Calculated properties

Q: What does PBEsol on r²SCAN+rVV10 geometries give for GdScO<sub>3</sub> with the perovskite structure ((110) film, biaxial ε<sub>∥</sub> = -2%, SG Pnma, pc axes a ≤ b) (remark: not checked against measurements)?
A: The average a-axis dynamical effective charge of gadolinium is 4.04 e, the site-averaged b-axis Born effective charge of gadolinium is 4.04 e, the avg. Gd Born effective charge (BEC, cc component) is 3.54 e, the average a-axis dynamical effective charge of scandium is 4.08 e, the site-averaged b-axis Born effective charge of scandium is 4.08 e and the avg. Sc Born effective charge (BEC, cc component) is 3.95 e.